Computed values

Q: What does DFT-PBEsol give for Ti randomly substituted for Ru in Ru [P63/mmc] (12.0 defects per 100 lattice sites)?
A: The typical nearest-neighbour Ti–Ti separation is 2.80 angstrom, the typical separation of Ti from its nearest Ru neighbour is 2.59 angstrom and the typical nearest-neighbour Ru–Ru separation is 2.61 angstrom.

Task: estimate the DFT-PBEsol result for anti-site disordering in Al3Ti intermetallic [I4/mmm] (D022 structure, Bragg-Williams order parameter 0.75 (1 = perfect order, 0 = random), initialized ferromagnetically) (remark: relaxed without spin).
Answer: typical nearest-neighbour Ti–Ti separation 2.84 angstrom, typical separation of Ti from its nearest Al neighbour 2.72 angstrom and typical nearest-neighbour Al–Al separation 2.73 angstrom